Simulation summary

amorphous 5:1:6 indium-gallium-zinc oxide, O atom (bonded to 1 In and 3 Zn; 2.75 Å from the defect) at interstitial H (charge -1; as H on metal; nearest metals Zn at 1.7 Å, Zn at 1.8 Å, In at 2.6 Å, In at 2.9 Å and Ga at 3.0 Å) by r²SCAN (remark: not checked against measurements; a learned potential made the glass; usually not the lowest form at this charge; without the cell's charged background, about 0.2 eV higher per unit of positive charge; with the core hole its sign may differ) => O 1s binding energy shift in the initial-state approximation, relative to the O mean in the pristine film 0.19 eV, O 1s binding energy shift without final-state effects, relative to the same atom in the absence of the defect -0.17 eV
an isolated pair of neutral Al and Si atoms, lowest electronic state found, spin-unrestricted by scalar-relativistic r2SCAN => N↑ − N↓ at 1.8 Å separation 1, N↑ − N↓ at 2 Å separation 3, N↑ − N↓ at 2.2 Å separation 3
Ti(HN(CH3)2)CpN adsorbed on N/Ti-terminated TiN(100) by RPBE//rev-vdW-DF2 (remark: the same calculation in rev-vdW-DF2 missed its lab check) => formation energy referenced to solid Ti and gas-phase CH4, NH3 and H2 8.09 eV
perovskite phase of KTaO3, (001) thin film at a biaxial misfit strain of +1%, Amm2 symmetry, a ≤ b in pseudocubic notation by LDA (remark: not checked against measurements) => a-axis length 3.997 angstrom, b 3.997 angstrom, cell parameter along the c axis 3.943 angstrom, V per formula unit 62.99 Å3, average bond angle at anions shared by neighboring octahedra 177.6 °
copper dialuminide (I4/mcm, #140), self-supporting film (orientation (110), thickness 0.99 nm), [001] transport at 300 K, 9-atomic-layer slab with two Al-terminated surfaces, each cleaved 1.35 Å above the underlying Al layer, top side carrying an ordered H adlayer of 4.9 × 10¹⁴ atoms/cm² by RPBE on rescaled r2SCAN geometries (remark: not checked against measurements) => ballistic conductance per unit width at E − EF = -0.2 eV 7.68 G₀/nm, ballistic conductance per unit width at E − EF = -0.1 eV 8.51 G₀/nm, ballistic conductance per unit width at E − EF = +0.1 eV 7.44 G₀/nm, ballistic conductance per unit width at E − EF = +0.2 eV 6.86 G₀/nm
Re2Zr (P63/mmc, #194), r²SCAN geometry by r2SCAN+SOC + Boltzmann transport with a constant relaxation time (remark: the same calculation in r2SCAN missed its lab check on Hall coefficients for a constant mean free path) => ordinary Hall effect (OHE) coefficient in a weak a-axis magnetic field at 295 K (negative for electrons) -0.907 ×10⁻¹⁰ m³/C, ordinary Hall resistivity per unit field ρH/B at 295 K for weak B along c (negative for electron-like conduction) 1.89 ×10⁻¹⁰ m³/C, directionally averaged low-field Hall coefficient R0 at T = 295 K 0.027 ×10⁻¹⁰ m³/C
gas-phase reaction MoOCl4 + Si(OH)2(OSiH3)2 → MoO(OSi(OH)(OSiH3)2)Cl3 + HCl, second reactant: a molecular model of a geminal silanol; surface modeled: silica by PW6B95-D3(BJ)//ωB97X-D3(BJ) (remark: not checked against measurements) => singlet TS enthalpy relative to isolated reactants (T = 298 K) -0.7 kJ mol⁻¹
gaseous TaHF3, name: trifluorohydridotantalum by CCSD(T)//ωB97X-D3(BJ) (remark: not checked against measurements) => vertical ionization potential 8.45 eV, adiabatic IP 7.64 eV, electron affinity (vertical) 0.56 eV, adiabatic electron affinity Eea 1.34 eV, E(neutral) − E(anion) at the anion's equilibrium geometry 2.11 eV
dissociation of gaseous MoF2(NH2) into MoF2 and NH2 by ωB97M-V//ωB97X-D3(BJ) (remark: not checked against measurements) => BDE(0 K) 3.75 eV
adsorbate-free Ru (0001) facet, surface Ru atom (bonded to 9 Ru, and to N and Si of the adsorbate; level with the adsorbate-free surface's top heavy atom) beside reacted trisilylamine (split into H6NSi3 (on Ru) and 3 × H (on Ru)), coverage = 0.99/nm2 by r2SCAN+rVV10 (remark: other products may be lower) => Ru-Ru bond length (min) 2.57 angstrom, largest bonded Ru–Ru distance 2.75 angstrom, Ru–N bond length to the adsorbate 2.20 angstrom, Ru–Si bond length to the adsorbate 2.65 angstrom
gallium monoarsenide (F-43m, #216), He_i at the (111) ESF, charge state 0, relative to its most stable bulk site by HSE06 on r2SCAN geometries (VASP) (remark: not checked against measurements) => E_site (0.4 Å from the fault midplane toward the anion face, neighbors: 4 Ga) 0.006 eV, E_site (3.2 Å from the fault midplane toward the cation face, neighbors: 3 Ga + 3 As) -0.189 eV
bare (111) face of copper, tetrakis(dimethylamido)hafnium adsorbed on a full inhibitor layer of butylamine (bound by BuNH2 → C4H10N* + ½ H2; 6.1 per nm²), 1.48 nm² surface unit cell, gas-phase pressure of 10 Pa by transition-state theory on r2SCAN+rVV10 (remark: not checked against measurements; with estimated vibrations) => log10 of the equilibrium site occupancy (fraction of sites) by the intact molecule at 250 °C, neglecting reactions -11.5
gaseous Ga(SiCl3)Cl2, name: dichloro(trichlorosilyl)gallium by ωB97M-V without VV10//ωB97X-D3(BJ) (remark: not checked against measurements) => mean static electronic polarisability 18.3 Å3
OSiO on the (211) surface of rhodium by rev-vdW-DF2 (remark: this method missed its lab check) => ΔE_form with H2O, SiH4 and H2 gases as the energy reference -2.80 eV
amorphous InZnO_x (In/Zn = 5/1), O atom (of a hydroxyl; neighbours In at 2.10 Å (which has 5 O), In at 2.23 Å (5 O), In at 2.30 Å (5 O); H at 0.974 Å; 0.97 Å from the defect) at interstitial H (charge -1; as a hydroxyl; nearest metals In at 2.4 Å, In at 2.7 Å, In at 2.7 Å, In at 2.7 Å and In at 2.8 Å) by LAK on r2SCAN geometries (remark: such values missed their lab check; a learned potential made the glass; it may ionize in a larger cell; metals trap two of the electrons, and in HSE06 such forms are almost never as stable as charge +1) => ¹⁷O NMR quadrupolar coupling parameter C_Q -6.59 MHz, EFG asymmetry parameter η 0.51
freestanding (011)-oriented HfO2 thin film 8 cation layers thick, cut from the ferroelectric orthorhombic Pca2_1 phase, polarization along c, 1 F⁻ adsorbed on the positive surface and 1 O replaced by F on the negative surface per 37 Å² cell by HSE06 on r2SCAN+rVV10 geometries (remark: not checked against measurements; the k-mesh can miss a band edge) => Eea relative to the bulk conduction-band edge (positively polarised face) 3.40 eV, Eea relative to the bulk conduction-band edge (negatively polarised face) 1.17 eV